- Sc<sub>2</sub>Pd<sub>6</sub>H (P4/mmm): DFT-PBEsol full-QHA α<sub>V</sub>/3 at 300 K (PBEsol) 14.4 ×10⁻⁶ K⁻¹